Calculated properties

- pristine MgO(100), etch step COF2(g) → COF (on 1 Mg and 1 O) + F (on 2 Mg), with the surface's Mg-O parted (COF2 breaking its C-F bond), 1.41 nm² surface cell: r2SCAN+rVV10 (remark: the saddle covers only a later part of the step; the saddle may be that of another motion; so low a frequency is only rough) lower limit of the transition-state imaginary vibrational frequency 94 cm^-1
- silicon (001)-2x1 passivated with chlorine except at the sites involved, reaction I* + H* → HI(g) (recombinative desorption) at the two atoms of one dimer (Ge-I and Ge-H), 2.36 nm² supercell: r2SCAN+rVV10 (remark: so low a frequency is only rough) lower limit of the transition-state imaginary vibrational frequency 86 cm^-1
- Ge(100) 2×1 with each dimer SH-capped on one atom and H-capped on the other, the SH-capped atoms all on the same side of the row, etch step (*Ge)2(*GeH)Ge(SH) + H2O(g) + H2O(g) → (*Ge)2(*GeH)Ge(OH) + H2O(g) + H2S(g) (H2O replacing SH, with a second H2O as the proton's relay), initial-state site: d(Ge–S) = 2.26 Å, d(Ge–Ge) = 2.45, 2.46, 2.50 Å, cell area 1.28 nm²: r2SCAN+rVV10 lower limit of the imaginary vibrational frequency at the transition state 441 cm^-1
- hydroxylated monoclinic HfO₂(001), with 7.6 bridging OH per nm², reaction O-H* + SiH(NMe2)3 → O-SiH(NMe2)2* + HNMe2 (first ligand exchange), 1.06 nm² supercell: r2SCAN+rVV10 (remark: so low a frequency is only rough) lower limit of the transition-state imaginary vibrational frequency 76 cm^-1
- hydroxylated β-Ga₂O₃(010) with 5.8 terminal and 5.8 bridging OH per nm², etch step *Ga + *OH + HBr(g) → *Ga-Br + H2O(g) (HBr turning OH into H2O), 1.37 nm² surface cell: r2SCAN+rVV10 (remark: the saddle covers only a later part of the step; so low a frequency is only rough) lower limit of the transition-state imaginary vibrational frequency 49 cm^-1
- (101) surface of α-cristobalite SiO₂ with 4.9 Q³ silanols per nm², reaction O-SnBr3* + NH3 → O-SnBr2(NH2)* + HBr (co-reactant's ligand exchange; following O-H* + SnBr4 → O-SnBr3* + HBr; the grafted Sn is bonded to one O of the surface), 1.63 nm² supercell: r2SCAN+rVV10 (remark: so low a frequency is only rough) lower limit of the transition-state imaginary vibrational frequency 124 cm^-1